[PET-OMat-S+D3(BJ) (machine-learned potential)] BeZnSeTe (P3m1, trigonal): E_form = -0.5 eV per atom
[PBEsol] rock-salt LaS (Fm-3m), -2.4% biaxial strain in the (001) plane, other dimensions held: average DOS within approximately ±0.2 eV of the Fermi level = 0.523 states/eV per atom, Fermi velocity averaged over the Fermi surface = 7.377 10⁵ m/s, unscreened plasma energy averaged over polarisation directions = 6.078 eV, unscreened plasma energy in the basal plane = 6.159 eV, c-axis Drude plasma frequency = 5.911 eV, orientation-averaged ρλ product = 10.75 10⁻¹⁶ Ω m²
[PBE0] zinc-blende cadmium(II) telluride, (001) biaxial strain, ε = -2.4%: theoretical direct band gap = 2.116 eV [experimental value: unstrained CdTe (cubic, F-43m): band gap = 1.44 eV (direct)]
[PBEsol] Au2Na intermetallic (Fd-3m, cubic): crystal density = 11.68 g/cm^3, nearest-neighbor distance averaged over all atoms = 2.915 Å, unit-cell edge length a = 7.797 Å, mean Na-site bond distance (CN = 16) = 3.269 Å [experimental value: a = 7.81 Å (Cu2Mg type (C15))]